According to r²SCAN, the tetragonal Sr₂CoZnN(001) surface [#123] (terminated by Sr₂N over CoZn and, on the other side, terminated by CoZn over Sr₂N) has a mean surface excess energy per unit area of 0.95 J/m^2 and a mean surface stress (fxx + fyy)/2 (tension positive) of 1.2 N/m. According to r2SCAN with HSE06 band edges, Cl on O's site in 2H-CuInO2 [P63/mmc] has a (+/0) level relative to the valence band maximum of 1.58 eV and a (+/0) level's depth below the conduction band minimum of 0.10 eV. At the r²SCAN level, the (100) surface of orthorhombic BaSi2 [Pnma] (ending in Ba over Si, Ba and 3 Si) shows a direction-averaged surface stress (tensile positive) of 0.6 N/m. According to r2SCAN+rVV10 with HSE06 band edges, antisite Se on the Te sublattice (Se_Te) in orthorhombic AgAlTeSe [#24] (in the growth that favours it most) has an E_f(q = 0, EF = E_VBM) of 0.08 eV. At the r²SCAN level, a chemically disordered alloy of Ti₂Ga₀.₅Sn₀.₅C [#194] shows a mean nearest-neighbour Ti–Ga distance of 2.88 Å, a mean nearest-neighbour Ti–Sn distance of 2.91 Å, an average Ga–Ga nearest-neighbor distance of 3.04 Å, a mean nearest-neighbour Ga–Sn distance of 3.11 Å and an average Sn–Sn nearest-neighbor distance of 3.19 Å. At the r²SCAN level, the (001) surface of H-type La2Si2O7 [P-1] (ending in O over O and LaO2, from the bulk band edges) shows an ionization energy of 6.21 eV. At the r2SCAN+rVV10 level, triclinic C₇H₇CeN₂O₈ [#2] shows a formation energy of -1.01 eV/atom. At the HSE06 level, a complex of C at the As position and Si at the In position (C_As–Si_In) in CuAu-I ordered InGaAs₂ [#115] (an ordered alloy) (remark: C_As–Si_In(0) can rearrange into a lower defect; shallow levels aren't counted) shows an only stable defect charge of 0 e. According to r²SCAN, the ε-FeSi(110) surface [#198] (terminated by Si over FeSi) has a work function Φ of 4.90 eV. According to r2SCAN with HSE06 band edges, N on O's site in CaMgGe2O6 [C2/c] (site 8f at 0.14 0.03 0.01) has a N_unpaired (q = +3) of 0.00, a N_unpaired (q = +1) of 0.00, a N_unpaired (q = 0) of 1 and a N_unpaired (q = -1) of 0.00. At the r²SCAN level, the orthorhombic BaZnF₄(110) surface [#36] (terminated by F over Zn) shows an outward relaxation of surface F atoms relative to the slab center of 0.30 Å. At the DD-RSH-CAM level, interstitial Ag in monoclinic HfO2 [P21/c] (remark: further charges may be stable) shows a 0–0 transition energy for electron capture starting from charge state +2 of 4.73 eV, a relaxation energy E_rel (electron capture, initial charge +2) of 1.52 eV, a PL peak position for radiative electron capture by the +2 charge state of 3.21 eV and a full width at half maximum of the emission band at 300 K for electron capture at charge +2 of 0.80 eV.